Calculated properties

diffusion of the interstitial H along the Σ5 (001) twist grain boundary in diamond-cubic Si, charge state q = 0 / HSE (remark: not checked against measurements) / segregation energy from the same defect in bulk Si (negative if bound): -0.72 eV